loss of one H atom from adsorbed CH2CHC to the Ru(0001) surface, leaving CHCHC* and H* | rev-vdW-DF2 (remark: not checked against measurements) | ΔE_rxn (species adsorbed separately) -0.23 eV
reaction MoCp(CO)3* → Mo(CO)3* + (Cp)* on Mo(110) | optB88-vdW//rev-vdW-DF2 (remark: this method puts whole depositions too far uphill) | ΔE_rxn (species adsorbed separately) 0.48 eV